r2SCAN+rVV10 run on Ba2SrAl2Sb4 (space group C2/m, #12) finished: nearest-neighbour Al–Sb distance = 2.62 Å, nearest-neighbour Sr–Sb distance = 3.28 Å, nearest-neighbour Ba–Sb distance = 3.49 Å
DFT (r2SCAN) run on La3CoSi3 (space group P-1, #2) finished: nearest-neighbour Co–Si distance = 2.32 Å, NN Si–Si separation = 2.45 Å, nearest-neighbour La–Co distance = 2.95 Å, nearest-neighbour La–Si distance = 2.99 Å
DFT (r2SCAN) run on CaNiGe2 (space group Cmcm) finished: nearest-neighbour Ni–Ge distance = 2.32 Å, nearest-neighbour Ca–Ge distance = 3.13 Å
DFT (r2SCAN) run on Ba2ZnSn3 (space group Fmmm, #69) finished: nearest-neighbour Zn–Sn distance = 2.60 Å, nearest-neighbour Ba–Sn distance = 3.72 Å
DFT (r2SCAN) run on Li5OsO5 (space group C2/m, #12) finished: nearest-neighbour Os–O distance = 1.92 Å, nearest-neighbour Li–O distance = 1.93 Å
DFT (r2SCAN) run on Mn2FeGe (space group F-43m, #216) finished: nearest-neighbour Mn–Fe distance = 2.56 Å, nearest-neighbour Mn–Ge distance = 2.56 Å, NN Mn–Mn separation = 2.56 Å
DFT (r2SCAN) run on YMg2CuAu4 (space group R-3m, #166) finished: nearest-neighbour Cu–Au distance = 2.63 Å, nearest-neighbour Mg–Au distance = 2.74 Å, nearest-neighbour Y–Au distance = 3.04 Å
r2SCAN+rVV10 run on C8H24Cl4N2Pd (space group P42/mnm, #136) finished: nearest-neighbour H–C distance = 1.09 Å, nearest-neighbour N–C distance = 1.49 Å, nearest-neighbour Pd–Cl distance = 2.31 Å
DFT (r2SCAN) run on Hf3Ni7As4 (space group C2/m, #12) finished: nearest-neighbour Ni–As distance = 2.33 Å, nearest-neighbour Hf–Ni distance = 2.65 Å, nearest-neighbour Hf–As distance = 2.74 Å
DFT (r2SCAN) run on Y2Pd3Ga4Al (space group P-4m2, #115) finished: nearest-neighbour Pd–Ga distance = 2.44 Å, nearest-neighbour Ga–Al distance = 2.57 Å, nearest-neighbour Y–Ga distance = 3.15 Å
r2SCAN+rVV10 run on RbCuPuCl5 (space group C2/c, #15) finished: nearest-neighbour Cu–Cl distance = 2.29 Å, nearest-neighbour Pu–Cl distance = 2.71 Å, nearest-neighbour Rb–Cl distance = 3.16 Å
r2SCAN+rVV10 run on TlPb2Cl5 (space group P21/c, #14) finished: nearest-neighbour Pb–Cl distance = 2.87 Å, nearest-neighbour Tl–Cl distance = 3.15 Å
DFT (r2SCAN) run on NiZr3S6 (space group P-31c, #163) finished: nearest-neighbour Ni–S distance = 2.45 Å, nearest-neighbour Zr–S distance = 2.55 Å
DFT (r2SCAN) run on La2C2O (space group C2/c, #15) finished: NN C–C separation = 1.32 Å, nearest-neighbour La–O distance = 2.49 Å
r2SCAN+rVV10 run on Rb3CuS2 (space group R-3c, #167) finished: nearest-neighbour Cu–S distance = 2.12 Å, nearest-neighbour Rb–S distance = 3.32 Å
r2SCAN+rVV10 run on Ba5As9 (space group Fdd2, #43) finished: NN As–As separation = 2.41 Å, nearest-neighbour Ba–As distance = 3.21 Å
DFT (r2SCAN) run on Y5CS4 (space group I4/mmm, #139) finished: nearest-neighbour Y–C distance = 2.39 Å, nearest-neighbour Y–S distance = 2.73 Å
DFT (r2SCAN) run on ZrCrB4 (space group Pbam, #55) finished: NN B–B separation = 1.71 Å, nearest-neighbour Cr–B distance = 2.21 Å, nearest-neighbour Zr–B distance = 2.52 Å
DFT (r2SCAN) run on TiPd2Zn2In (space group P-3m1, #164) finished: nearest-neighbour Pd–Zn distance = 2.56 Å, nearest-neighbour Ti–Zn distance = 2.80 Å, nearest-neighbour Ti–In distance = 2.84 Å
r2SCAN+rVV10 run on Tl6PbCl8 (space group R-3) finished: nearest-neighbour Pb–Cl distance = 2.87 Å, nearest-neighbour Tl–Cl distance = 3.10 Å
r2SCAN+rVV10 run on KLiCeSe3 (space group P21/m) finished: nearest-neighbour Li–Se distance = 2.53 Å, nearest-neighbour Ce–Se distance = 2.76 Å, nearest-neighbour K–Se distance = 3.38 Å
DFT (r2SCAN) run on Cs2KZn2F7 (space group I4/mmm, #139) finished: nearest-neighbour Zn–F distance = 1.99 Å, nearest-neighbour K–F distance = 2.85 Å, nearest-neighbour Cs–F distance = 2.95 Å
DFT (r2SCAN) run on HfTiTa2B4 (space group Pmm2) finished: NN B–B separation = 1.85 Å, nearest-neighbour Ti–B distance = 2.39 Å, nearest-neighbour Ta–B distance = 2.40 Å, nearest-neighbour Hf–B distance = 2.45 Å
DFT (r2SCAN) run on Sc6Mg5Bi (space group Cmmm, #65) finished: nearest-neighbour Sc–Mg distance = 3.03 Å, nearest-neighbour Sc–Bi distance = 3.12 Å